r²SCAN predicts that a (0001) slab of SnBr₂ (tin bromide) (space group P6₃/m, no. 176) (thickness t = 8.8 Å) has a valence band maximum below the vacuum level of 6.55 eV. r²SCAN predicts that the (11-20) surface of K2SiH6 (space group P-3m1) (5.3 Å film) has a valence band maximum below the vacuum level of 3.64 eV. HSE06+D3 gives an isolated sheet of F7 In3 Se1 (space group P3m1, no. 156) (number of layers: 2) (remark: doubtful) a valence band maximum below the vacuum level of 8.02 eV. N12-SX gives the (010) surface of Sr2ZnNAs (space group P21/m) (4.0 Å film) a valence band maximum below the vacuum level of 3.14 eV. r²SCAN+rVV10 gives the (100) surface of CsAg3Se2 (space group C2/m) (7.6 Å film) a valence band maximum below the vacuum level of 3.81 eV. r²SCAN gives a (11-20) slab of In₂Al₃P₅ (indium aluminum phosphide) (space group R3m, no. 160) (thickness t = 4.0 Å) a valence band maximum below the vacuum level of 6.03 eV. GGA-PBEsol gives a (010) slab of SrWO₄ (strontium tungsten oxide) (space group P2/c, no. 13) (thickness t = 5.8 Å) a valence band maximum below the vacuum level of 6.99 eV. r²SCAN+D3(BJ)-ATM predicts that a (11-20) slab of CsRbZn₂P₂ (cesium rubidium zinc phosphide) (space group P-3m1, no. 164) (thickness t = 6.1 Å) has a valence band maximum below the vacuum level of 3.53 eV. r²SCAN+D3(BJ) gives an isolated sheet of S1 Sc2 Te2 (space group Cm, no. 8) (1-layer-thick film) (remark: doubtful) a valence band maximum below the vacuum level of 5.30 eV. HSE06+D3 predicts that an isolated sheet of Br2 F1 Y1 (space group Immm, no. 71) (1-layer-thick film) has a valence band maximum below the vacuum level of 8.30 eV. HSE predicts that a (11-20) slab of BaIrGaO₆ (barium iridium gallium oxide) (space group P312, no. 149) (thickness t = 5.2 Å) has a valence band maximum below the vacuum level of 6.84 eV. r²SCAN gives a (100) film of Tl2HSBr (about 12 Å thick (on the ordered crystal's own axes), with In for the outermost Tl) a valence band maximum below the vacuum level of 4.92 eV. LDA predicts that a (110)-oriented Al2 Si1 Te1 surface (space group I-42d, no. 122) (thickness t = 14.7 Å) has a valence band maximum below the vacuum level of 5.09 eV. HSE gives a (110)-oriented Cd2 Po1 S1 surface (space group I-42d, no. 122) (thickness t = 4.4 Å) a valence band maximum below the vacuum level of 5.95 eV. GGA-PBEsol predicts that a (100)-oriented Cd1 O4 Se1 surface (space group Pmn2₁, no. 31) (thickness t = 13.1 Å) has a valence band maximum below the vacuum level of 7.93 eV. LDA predicts that the (010) surface of InSb2Se (space group P-1) (13.9 Å film) has a valence band maximum below the vacuum level of 4.94 eV. LDA predicts that an isolated sheet of Sb2 Te3 (space group P-3m1, no. 164) (number of layers: 3) has a valence band maximum below the vacuum level of 5.02 eV. r²SCAN+SOC predicts that a (100) slab of SrScSb (strontium scandium antimonide) (space group P4/nmm, no. 129) (thickness t = 4.5 Å) has a valence band maximum below the vacuum level of 2.92 eV. mBEEF predicts that an isolated sheet of Cl1 H1 S1 Zr1 (space group R3m, no. 160) (1-layer-thick film) (remark: doubtful) has a valence band maximum below the vacuum level of 7.28 eV. HSE gives a (10-10) slab of YbAuSb (ytterbium gold antimonide) (space group P6₃mc, no. 186) (thickness t = 4.0 Å) a valence band maximum below the vacuum level of 3.88 eV. HSE12 gives a (0001) slab of MgMn₂F₆ (magnesium manganese fluoride) (space group R-3, no. 148) (thickness t = 10.1 Å) a valence band maximum below the vacuum level of 8.46 eV. HSE06+D3 predicts that an isolated sheet of I2 O2 Sr2 Zn1 (space group I4/mmm, no. 139) (number of layers: 2) has a valence band maximum below the vacuum level of 6.17 eV. GGA-PBEsol predicts that a (001)-oriented Ca5 Se4 Te1 surface (space group I4/m, no. 87) (thickness t = 9.0 Å) has a valence band maximum below the vacuum level of 4.71 eV. r²SCAN+rVV10 gives a (010)-oriented As1 Ga1 In1 N1 surface (space group Cm, no. 8) (thickness t = 3.7 Å) a valence band maximum below the vacuum level of 5.47 eV.